interstitial Cl in amorphous Ga-Zn oxide (Ga:Zn = 1:1), charge -1, as a chloride ion, with Cl bonded to Zn at 2.39 Å, Zn at 2.46 Å, Zn at 2.75 Å
functional: r²SCAN
remark: a learned potential made the glass
highest harmonic wavenumber of the defect's atoms, with the host held: 240 cm-1
Bader charge of that Cl: -0.68 e

Cl-doped amorphous In-Ga-O (one Cl_O, In:Ga = 2:1), charge -1, as a chloride ion, with two electrons trapped near it, with Cl bonded to Ga at 2.19 Å, Ga at 2.59 Å
functional: r²SCAN
remark: a learned potential made the glass; in a larger cell the conduction band may take its electrons
highest harmonic wavenumber of the defect's atoms, with the host held: 342 cm-1
Bader charge of that Cl: -0.65 e

Cl_O defect in amorphous Ga2O3, charge +1, as a chloride ion, with Cl bonded to Ga at 2.30 Å, Ga at 2.31 Å
functional: r²SCAN
remark: a learned potential made the glass
highest harmonic wavenumber of the defect's atoms, with the host held: 336 cm-1
Bader charge of that Cl: -0.64 e

Cl_O in low-density a-InGaZnO4 (4.75 g/cm³), charge +1, as a chloride ion, with Cl bonded to Ga at 2.32 Å, In at 2.50 Å
functional: r²SCAN
remark: a learned potential made the glass
highest harmonic wavenumber of the defect's atoms, with the host held: 255 cm-1
Bader charge of that Cl: -0.59 e

Cl at an interstitial site in amorphous In-Zn oxide (In:Zn = 2:1 at. ratio), charge -1, as a chloride ion, with Cl bonded to Zn at 2.41 Å, Zn at 2.56 Å, In at 2.70 Å, In at 2.72 Å, In at 2.97 Å
functional: r²SCAN
remark: a learned potential made the glass
highest harmonic wavenumber of the defect's atoms, with the host held: 251 cm-1
Bader charge of that Cl: -0.68 e

interstitial Cl in amorphous Ga-Zn oxide (Ga:Zn = 1:2), charge -1, as a chloride ion, with Cl bonded to Zn at 2.23 Å, Zn at 2.55 Å, Zn at 2.76 Å, Zn at 2.85 Å
functional: r²SCAN
remark: a learned potential made the glass
highest harmonic wavenumber of the defect's atoms, with the host held: 262 cm-1
Bader charge of that Cl: -0.65 e

substitutional fluorine impurity (F_O) in amorphous In-Ga-Zn-O of composition In:Ga:Zn = 3:1:1, charge state +1, fluoride ion, F–In bond lengths 2.19, 2.24 and 2.39 Å
functional: r²SCAN
remark: a learned potential made the glass
highest harmonic wavenumber of the defect's atoms, with the host held: 373 cm-1
Bader charge of that F: -0.80 e

O_i in a-In-Ga-Zn-O (In:Ga:Zn = 1:1:2), charge -2, as an oxide ion, with O bonded to Zn at 1.95 Å, Zn at 2.01 Å, Zn at 2.03 Å, Zn at 2.22 Å
functional: r²SCAN
remark: a learned potential made the glass
highest harmonic wavenumber of the defect's atoms, with the host held: 492 cm-1
Bader charge of that O: -1.30 e

substitutional fluorine impurity (F_O) in amorphous In-Ga-Zn-O of composition In:Ga:Zn = 5:1:6, q = +1, Zn–F–In bridging fluoride, 2.06 Å to Zn and 2.20 Å to In
functional: r²SCAN
remark: a learned potential made the glass
highest harmonic wavenumber of the defect's atoms, with the host held: 323 cm-1
Bader charge of that F: -0.81 e

F on O's site in amorphous In-Ga-Zn oxide (In:Ga:Zn = 5:1:3), charge -1, as a fluoride ion, with two electrons trapped near it, with F bonded to In at 2.06 Å, In at 2.13 Å
functional: r²SCAN
remark: a learned potential made the glass; in a larger cell the conduction band may take its electrons
highest harmonic wavenumber of the defect's atoms, with the host held: 472 cm-1
Bader charge of that F: -0.79 e

H2O/2OH defect from one additional water molecule in amorphous In-Ga-Zn-O (cation composition 2:3:1), charge 0, as two hydroxyls, with O bonded to In at 2.09 Å, In at 2.21 Å, and O bonded to Zn at 1.94 Å, In at 2.14 Å
functional: r²SCAN
remark: a learned potential made the glass
highest harmonic wavenumber of the defect's atoms, with the host held: 3603 cm-1
mean Bader charge of that O: -1.26 e

N-doped amorphous In-Ga-O (one N_O, In:Ga = 3:1), -1 charge state, nitride N coordinated by one Ga (1.85 Å) and three In (2.14, 2.19, 2.20 Å)
functional: r²SCAN
remark: a learned potential made the glass
highest harmonic wavenumber of the defect's atoms, with the host held: 705 cm-1
Bader charge of that N: -1.58 e

substitutional chlorine impurity (Cl_O) in amorphous In-Ga-Zn-O of composition In:Ga:Zn = 2:2:1, charge +1, as a chloride ion, with Cl bonded to In at 2.57 Å, In at 2.58 Å, Zn at 2.76 Å, In at 2.95 Å
functional: r²SCAN
remark: a learned potential made the glass
highest harmonic wavenumber of the defect's atoms, with the host held: 259 cm-1
Bader charge of that Cl: -0.66 e

substitutional fluorine impurity (F_O) in amorphous In-Ga-Zn-O of composition In:Ga:Zn = 3:1:2, charge -1, as a fluoride ion, with two electrons trapped near it, with F bonded to Zn at 2.06 Å, In at 2.23 Å, Zn at 2.47 Å, In at 2.53 Å
functional: r²SCAN
remark: a learned potential made the glass; in a larger cell the conduction band may take its electrons
highest harmonic wavenumber of the defect's atoms, with the host held: 308 cm-1
Bader charge of that F: -0.82 e

F_i in a-In-Ga-Zn-O (In:Ga:Zn = 1:1:4), q = -1, Ga–F–In bridging fluoride, 2.05 Å to Ga and 2.22 Å to In
functional: r²SCAN
remark: a learned potential made the glass
highest harmonic wavenumber of the defect's atoms, with the host held: 331 cm-1
Bader charge of that F: -0.81 e

O_i in amorphous In2O3, charge -2, as an oxide ion, with O bonded to In at 2.15 Å, In at 2.16 Å, In at 2.19 Å, In at 2.25 Å
functional: r²SCAN
remark: a learned potential made the glass
highest harmonic wavenumber of the defect's atoms, with the host held: 490 cm-1
Bader charge of that O: -1.30 e

N on O's site in amorphous In-Zn oxide (In:Zn = 1:1), charge -1, as a nitride ion, with N bonded to Zn at 1.92 Å, In at 2.08 Å, In at 2.13 Å, In at 2.31 Å
functional: r²SCAN
remark: a learned potential made the glass
highest harmonic wavenumber of the defect's atoms, with the host held: 667 cm-1
Bader charge of that N: -1.53 e

F-doped amorphous In-Ga-O (one F_O, In:Ga = 1:2), charge: +1, species: fluoride, F neighbors: Ga 1.84 Å, In 2.38 Å, In 2.62 Å
functional: r²SCAN
remark: a learned potential made the glass
highest harmonic wavenumber of the defect's atoms, with the host held: 495 cm-1
Bader charge of that F: -0.80 e

O_i in a-In-Ga-Zn-O (In:Ga:Zn = 10:1:1), charge -2, as an oxide ion, with O bonded to In at 2.13 Å, In at 2.14 Å, In at 2.24 Å, In at 2.45 Å
functional: r²SCAN
remark: a learned potential made the glass
highest harmonic wavenumber of the defect's atoms, with the host held: 478 cm-1
Bader charge of that O: -1.31 e

N-doped amorphous Ga-Zn-O (one N_O, Ga:Zn = 5:1), charge -1, as a nitride ion, with N bonded to Ga at 1.86 Å, Ga at 1.87 Å, Ga at 1.91 Å, Ga at 2.16 Å
functional: r²SCAN
remark: a learned potential made the glass
highest harmonic wavenumber of the defect's atoms, with the host held: 809 cm-1
Bader charge of that N: -1.66 e

O_i in a-In-Ga-Zn-O (In:Ga:Zn = 1:4:1), charge -2, as an oxide ion, with O bonded to Ga at 1.83 Å, Ga at 1.94 Å, Ga at 2.04 Å
functional: r²SCAN
remark: a learned potential made the glass
highest harmonic wavenumber of the defect's atoms, with the host held: 624 cm-1
Bader charge of that O: -1.34 e

F-doped amorphous In-Zn-O (one F_O, In:Zn = 1:5), charge state +1, fluoride ion, F–Zn bond lengths 2.05, 2.07 and 2.16 Å
functional: r²SCAN
remark: a learned potential made the glass
highest harmonic wavenumber of the defect's atoms, with the host held: 352 cm-1
Bader charge of that F: -0.81 e

substitutional fluorine impurity (F_O) in amorphous In-Ga-Zn-O of composition In:Ga:Zn = 1:3:2, charge -1, as a fluoride ion, with two electrons trapped near it, with F bonded to Ga at 1.89 Å, In at 2.20 Å, In at 2.57 Å
functional: r²SCAN
remark: a learned potential made the glass; the ion has left its site, so it's more like an interstitial near a neutral vacancy
highest harmonic wavenumber of the defect's atoms, with the host held: 479 cm-1
Bader charge of that F: -0.80 e

substitutional nitrogen impurity (N_O) in amorphous In-Ga-Zn-O of composition In:Ga:Zn = 4:2:3, charge -1, as a nitride ion, with N bonded to Ga at 1.88 Å, Ga at 1.91 Å, In at 2.12 Å, In at 2.35 Å
functional: r²SCAN
remark: a learned potential made the glass
highest harmonic wavenumber of the defect's atoms, with the host held: 671 cm-1
Bader charge of that N: -1.58 e

Cl-doped amorphous Ga-Zn-O (one Cl_O, Ga:Zn = 2:1), charge -1, as a chloride ion, with two electrons trapped near it, with Cl bonded to Ga at 2.32 Å
functional: r²SCAN
remark: a learned potential made the glass; the ion has left its site, so it's more like an interstitial near a neutral vacancy
highest harmonic wavenumber of the defect's atoms, with the host held: 250 cm-1
Bader charge of that Cl: -0.67 e

Cl-doped amorphous Ga-Zn-O (one Cl_O, Ga:Zn = 1:5), charge -1, as a chloride ion, with two electrons trapped near it, with Cl bonded to Zn at 2.31 Å, Zn at 2.31 Å, Zn at 2.43 Å, Zn at 2.72 Å
functional: r²SCAN
remark: a learned potential made the glass; in a larger cell the conduction band may take its electrons; the ion has left its site, so it's more like an interstitial near a neutral vacancy
highest harmonic wavenumber of the defect's atoms, with the host held: 278 cm-1
Bader charge of that Cl: -0.66 e

N-doped amorphous In-Ga-O (one N_O, In:Ga = 1:1), charge -1, as a nitride ion, with N bonded to Ga at 1.87 Å, Ga at 1.89 Å, Ga at 2.00 Å, In at 2.11 Å
functional: r²SCAN
remark: a learned potential made the glass
highest harmonic wavenumber of the defect's atoms, with the host held: 813 cm-1
Bader charge of that N: -1.64 e

H2O/2OH defect from one additional water molecule in amorphous In-Ga-Zn-O (cation composition 4:1:1), charge 0, as two hydroxyls, with O bonded to In at 2.25 Å, In at 2.28 Å, In at 2.46 Å, and O bonded to In at 2.30 Å, In at 2.36 Å, In at 2.43 Å, In at 2.55 Å
functional: r²SCAN
remark: a learned potential made the glass
highest harmonic wavenumber of the defect's atoms, with the host held: 3459 cm-1
mean Bader charge of that O: -1.31 e

F at an interstitial site in amorphous In-Zn oxide (In:Zn = 1:3 at. ratio), charge -1, as a fluoride ion, with F bonded to In at 2.27 Å, Zn at 2.31 Å, Zn at 2.34 Å, In at 2.39 Å
functional: r²SCAN
remark: a learned potential made the glass
highest harmonic wavenumber of the defect's atoms, with the host held: 292 cm-1
Bader charge of that F: -0.82 e

F on O's site in amorphous In-Zn oxide (In:Zn = 1:2), charge -1, as a fluoride ion, with two electrons trapped near it, with F bonded to Zn at 1.96 Å, Zn at 2.04 Å, Zn at 2.09 Å
functional: r²SCAN
remark: a learned potential made the glass; in a larger cell the conduction band may take its electrons
highest harmonic wavenumber of the defect's atoms, with the host held: 411 cm-1
Bader charge of that F: -0.79 e

substitutional fluorine impurity (F_O) in amorphous In-Ga-Zn-O of composition In:Ga:Zn = 2:1:1, charge -1, as a fluoride ion, with two electrons trapped near it, with F bonded to Ga at 1.99 Å, In at 2.22 Å, Zn at 2.24 Å
functional: r²SCAN
remark: a learned potential made the glass
highest harmonic wavenumber of the defect's atoms, with the host held: 365 cm-1
Bader charge of that F: -0.81 e

interstitial F in amorphous In-Ga-Zn oxide (In:Ga:Zn = 1:2:1), charge -1, as a fluoride ion, with F bonded to In at 2.12 Å, Zn at 2.14 Å, Zn at 2.31 Å
functional: r²SCAN
remark: a learned potential made the glass
highest harmonic wavenumber of the defect's atoms, with the host held: 386 cm-1
Bader charge of that F: -0.80 e